When the band of the symmetric B-Cl stretch of Cl bonded to B and Ru (mixed with the motion of the slab's own bonds; skeletal bend at Ru bonded to B, Cl and 9 Ru; one mode per cell) at the reacting site after the step BCl3 → BCl2* + Cl* on clean Ru(0001) (supercell cross-section 1.0 nm²) is calculated with PBEsol (remark: the product may have lower forms), the average bond length for the stretching mode is 1.876 Å.

We ran rev-vdW-DF2 on the band of the Si-H stretch of SiH bonded to three Si (one mode per cell) at the reacting site after the step Si2H5* → SiH* + SiH4(g) (at two bonded surface atoms (Si-Si2H5 and Si-H)) on (110)-oriented silicon with hydrogen surface termination outside the reaction site (supercell cross-section 1.3 nm²) (remark: the product may have lower forms) and found that its average bond length for the stretching mode is 1.500 Å.

We ran r²SCAN+rVV10 on the band of the Si-O stretch of OH bonded to Hf and Si (one mode per cell) at the reacting site before the step O-H* + O-HfCl3* → (O)2HfCl2* + HCl (earlier: HfCl4 binds at O-H and loses Cl as HCl) on a-SiO2 with 4.1 surface OH sites per nm² (supercell cross-section 1.5 nm²) (remark: one small patch, and a learned potential made the glass) and found that its average bond length for the stretching mode is 1.675 Å, its Cartesian force constant of the bonded pair projected onto the bond axis is 18.6 eV/Å² and its contrib. of named motion to band is 47 %.

When the band of the O-H stretch of OH bonded to two Al (one mode per cell) at the reacting site after the step O-H* + SiH3(NSi2H6) → O-SiH3* + disilazane on hydroxylated α-Al2O3(0001), with 15.3 bridging OH per nm² (1.4 nm² cell) is calculated with r²SCAN+rVV10 (remark: the product may have lower forms), the average bond length for the stretching mode is 0.960 Å and the Cartesian force constant of the bonded pair projected onto the bond axis is 48.7 eV/Å².

When the band of the antisymmetric Hf-O stretch of O bonded to three Hf (mixed with the skeletal bend at Hf bonded to Cl and six O; one mode per cell) at the reacting site after the step O-H* + HfCl4 → O-HfCl3* + HCl on hydroxylated monoclinic HfO2(-111), with 2.3 terminal OH and 2.3 bridging OH per nm² (1.3 nm² cell) is calculated with rev-vdW-DF2 (remark: the product may have lower forms), the average bond length for the stretching mode is 2.030 Å.

When the band of the Ge-H stretch of GeH bonded to two Ge (one mode per cell) at the reacting site after the step GeH3* → GeH* + H2(g) (at the two atoms of one dimer (Ge-GeH3 and Ge-H)) on Ge (001) (2×1 phase, H-capped elsewhere) (supercell cross-section 2.6 nm²) is calculated with r²SCAN+rVV10 (remark: the product may have lower forms), the average bond length for the stretching mode is 1.603 Å and the Cartesian force constant of the bonded pair projected onto the bond axis is 11.7 eV/Å².

We ran r²SCAN+rVV10 on the band of the N-H stretch of hydrogen-bonded NH bonded to Al and Hf (one mode per cell) at the reacting site after the step N-H* + HfCl4 → N-HfCl3* + HCl on AlN(10-10) surface with each top-layer Al capped by one NH2 and each top-layer N by one H (supercell cross-section 0.9 nm²) (remark: the product may have lower forms) and found that its average bond length for the stretching mode is 1.033 Å and its H···N H-bond distance is 2.04 Å.

When the band of the N-H stretch of weakly hydrogen-bonded NH bonded to two Si (2 modes per cell) at the reacting site before the step N-H* + MoF6 → N-MoF5* + HF on (0001) face of beta-Si3N4 carrying 6.0 NH2 sites and 6.0 NH sites per nm² (supercell cross-section 1.5 nm²) is calculated with r²SCAN+rVV10, the average bond length for the stretching mode is 1.021 Å, the Cartesian force constant of the bonded pair projected onto the bond axis is 38.1 eV/Å² and the H···N H-bond distance is 2.24 Å.